Calculated properties

the reaction HBr* → Br* + H* on N-terminated ε-TaN(10-11)
functional: optB88-vdW//rev-vdW-DF2
remark: the same calculation in rev-vdW-DF2 missed its lab check; the saddle is mainly another motion than the bond's breaking
forward activation barrier from the adsorbed reactant: 0.12 eV
transition-state energy relative to the gas-phase reactant: -0.76 eV